Computed values

wurtzite GaN [P63mc], Sb on Ga's site, charge +1, 1 unpaired electron, no free-carrier scattering, 1e20 defects/cm³, averaged over directions by r²SCAN + T-matrix and Boltzmann transport (remark: this method missed its lab check on dopants that give free carriers; the defect's scattering is probably a little low; leaves out scattering by the defect's spin or reorientation) → κ_ph at 300 K for a 20 nm phonon-boundary scattering length 16.3 W m-1 K-1, κ_ph at 300 K for a 100 nm phonon-boundary scattering length 34.0 W m-1 K-1, κ_ph at 300 K for a 1000 nm phonon-boundary scattering length 51.5 W m-1 K-1
4H-SiC [P63mc], Mn on C's site, 4H polytype, quasi-cubic (k) C site, charge +1, 2 unpaired electrons, Mn relaxed off the site, like an interstitial beside a vacancy, no free-carrier scattering, 1e20 defects/cm³ by HSE06 (partly with r²SCAN force constants) + T-matrix and Boltzmann transport (remark: the same calculation in r2SCAN missed its lab check on dopants that give free carriers; the defect's scattering is probably a little low; leaves out scattering by the defect's spin or reorientation; from a small supercell, whose images affect the defect strongly) → κ_L (⊥ c, 300 K) 167 W m-1 K-1, lattice contribution to the thermal conductivity in the c direction at 300 K 150 W m-1 K-1
IGZO [R3m, no. 160], substitutional cerium impurity at the gallium site, ordered host, defect charge +1, carrier scattering of phonons omitted, direction-averaged by HSE06 (partly with r²SCAN force constants) + T-matrix and Boltzmann transport (remark: the same calculation in r2SCAN missed its lab check on dopants that give free carriers; the defect's scattering is probably a little low; the real, disordered material conducts heat much less well) → lattice contribution to the thermal conductivity at 300 K with 1 × 10¹⁷ defects per cm³ 24.6 W m-1 K-1, κ_lat(300 K) at a defect concentration of 1×10¹⁸ cm⁻³ 24.5 W m-1 K-1, phonon contribution to the thermal conductivity at 300 K with 1 × 10¹⁹ defects per cm³ 23.7 W m-1 K-1, lattice thermal conductivity κ_L (300 K, 1e20 defects/cm³) 19.6 W m-1 K-1, κ_L at 300 K with 1 × 10²¹ defects/cm³ 11.7 W m-1 K-1
beta-gallium sesquioxide [C2/m, no. 12], substitutional vanadium impurity at the gallium site, q = +2 defect on the Ga(oct) site, excl. free-carrier scattering, directional avg. by r²SCAN + T-matrix and Boltzmann transport (remark: this method missed its lab check on dopants that give free carriers; the defect's scattering is probably a little low; the change in the bonds probably reaches beyond the atoms calculated) → lattice contribution to the thermal conductivity at 300 K with 1 × 10¹⁷ defects per cm³ 18.7 W m-1 K-1, κ_lat(300 K) at a defect concentration of 1×10¹⁸ cm⁻³ 18.7 W m-1 K-1, phonon contribution to the thermal conductivity at 300 K with 1 × 10¹⁹ defects per cm³ 18.2 W m-1 K-1, lattice thermal conductivity κ_L (300 K, 1e20 defects/cm³) 15.1 W m-1 K-1, κ_L at 300 K with 1 × 10²¹ defects/cm³ 8.36 W m-1 K-1
monoclinic hafnium(IV) oxide [P21/c, no. 14], substitutional phosphorus impurity at the oxygen site, O site with CN = 3, P off-center, q = -1, excl. free-carrier scattering, direction-averaged by PBEsol (partly with r²SCAN force constants) + T-matrix and Boltzmann transport (remark: the same calculation in r2SCAN missed its lab check on dopants that give free carriers; the defect's scattering is probably a little low; the host's anharmonic force constants fit less well than usual) → lattice contribution to the thermal conductivity at 300 K with 1 × 10¹⁷ defects per cm³ 13.1 W m-1 K-1, κ_lat(300 K) at a defect concentration of 1×10¹⁸ cm⁻³ 13.1 W m-1 K-1, phonon contribution to the thermal conductivity at 300 K with 1 × 10¹⁹ defects per cm³ 12.7 W m-1 K-1, lattice thermal conductivity κ_L (300 K, 1e20 defects/cm³) 10.1 W m-1 K-1, κ_L at 300 K with 1 × 10²¹ defects/cm³ 5.15 W m-1 K-1
corundum (aluminum(III) oxide), iron interstitial, charge state +3, 1 unpaired electron, free-carrier scattering neglected, directionally averaged by PBEsol (partly with r²SCAN force constants) + T-matrix and Boltzmann transport (remark: the same calculation in r2SCAN missed its lab check on dopants that give free carriers; the defect's scattering is probably a little low; leaves out scattering by the defect's spin or reorientation; sensitive to a small gap between the defect's levels) → lattice contribution to the thermal conductivity at 300 K with 1 × 10¹⁷ defects per cm³ 36.4 W m-1 K-1, κ_lat(300 K) at a defect concentration of 1×10¹⁸ cm⁻³ 36.3 W m-1 K-1, phonon contribution to the thermal conductivity at 300 K with 1 × 10¹⁹ defects per cm³ 34.8 W m-1 K-1, lattice thermal conductivity κ_L (300 K, 1e20 defects/cm³) 26.3 W m-1 K-1, κ_L at 300 K with 1 × 10²¹ defects/cm³ 12.8 W m-1 K-1
β-trisilicon tetranitride, substitutional aluminum impurity at the silicon site, neutral defect, S = 1/2, directionally averaged by r²SCAN + T-matrix and Boltzmann transport (remark: this method missed its lab check; leaves out scattering by the defect's spin or reorientation; this method makes the pure crystal's conductivity far too high; sensitive to a small gap between the defect's levels) → lattice contribution to the thermal conductivity at 300 K with 1 × 10¹⁷ defects per cm³ 205 W m-1 K-1, κ_lat(300 K) at a defect concentration of 1×10¹⁸ cm⁻³ 203 W m-1 K-1, phonon contribution to the thermal conductivity at 300 K with 1 × 10¹⁹ defects per cm³ 187 W m-1 K-1, lattice thermal conductivity κ_L (300 K, 1e20 defects/cm³) 124 W m-1 K-1, κ_L at 300 K with 1 × 10²¹ defects/cm³ 51.2 W m-1 K-1